Calculated properties

cubic ZrY3O (Pm-3m) | r²SCAN | heat of formation -1.16 eV/atom
orthorhombic Lu2Te3 (Fddd) | HSEsol | calculated direct gap Eg^dir 1.01 eV | calculated band gap including spin-orbit coupling 0.64 eV | theoretical density 7.56 g/cc | energy relative to the most stable decomposition products -128 meV per atom [expt.: density 7.8 g/cm³ (orthorhombic, 298 K)]
tetragonal In2TeSe4 (I4/m) | r²SCAN with independent particles and HSE06's gap, at 589 nm | Δn at 589 nm (for hν < direct Eg) 1.074 | sub-direct-gap refractive index n(589 nm) 3.71
orthorhombic Lu2CaO4 (Pnma) | r²SCAN | phonon thermal conductivity κph in the direction where it is highest, from the Boltzmann equation with r2SCAN at room temperature 5.26 W m⁻¹ K⁻¹ | r2SCAN isotope effect P = (κ_pure − κ_nat)/κ_nat on the lattice thermal conductivity at room temperature 0.34 %
tetragonal Ni2Gd2O5 (P4/mmm) | HSE | calculated band gap 1.74 eV
SmBiTe3 (R3m) | r²SCAN+D4 | heat of formation -0.96 eV/atom
Sc2RuRh (Fm-3m) | r²SCAN | volume per atom 16.4 A^3/atom
ZnBeO2 (I-42d) | HSEsol (remark: without LO-TO splitting) | highest-frequency Γ mode without LO–TO splitting 739 1/cm
tetragonal CoLaN3 (P4mm), spin polarisation off | r²SCAN | heat of formation -0.07 eV/atom
orthorhombic HfTe5 (Cmcm) | r²SCAN | mean absorption cross section per unit volume of a small sphere in water at wavelengths from 400 to 700 nm 17.3 μm² per μm³
α-CoI2 (P-3m1) | r²SCAN+rVV10 | net spin moment 0.00 μB per atom
monoclinic SnCdAg2Se2S2 (C2) | r²SCAN | compression modulus 51 GPa
cubic Bi4Au3Lu3 (I-43d) | HSE | heat of formation -0.64 eV/atom
hexagonal AlTi2N (P63/mmc) | G₀W₀@r²SCAN | τe at 2 eV (G₀W₀) 5.3 fs | G0W0 electron inelastic scattering length at 2 eV 1.4 nm | G0W0 electron inelastic scattering length at 5 eV 0.5 nm | τh at 2 eV (G₀W₀) 5.3 fs | hot-hole inelastic mean free path λh at 2 eV from one-shot GW 1.8 nm
tetragonal In2La2Ca2N (1 0 0) (I41/amd) | r²SCAN | surface energy 0.77 J/m^2
orthorhombic InZnAu5 (Cmcm) | r²SCAN | heat of formation -0.14 eV/atom